r2SCAN+rVV10 gives Ba2MnAs2 (space group Ibam) (calculated at 300 K) a cubic forces at classical thermal displacements percent of harmonic of 19, a four phonon percent of heat carrying phonons scattering of 6 and a tunnelling percent of conductivity of 6.

r2SCAN+rVV10 gives BaHgSnS4 (space group Ama2) a nearest neighbours (Sn–S) of 2.35 Å, a nearest neighbours (Hg–S) of 2.43 Å and a nearest neighbours (Ba–S) of 3.22 Å.